Calculated properties

When Mn2FeRh4Pb in Pmmn is calculated with r2SCAN meta-GGA, the crystal density is 10.91 g/cm3, the formation energy ΔE<sub>cp</sub> relative to the most competing phases is 9 meV per atom, the E<sub>coh</sub> per atom is 4.78 eV per atom and the electronic density of states at the Fermi level N(E<sub>F</sub>) is 0.12 per eV per atom.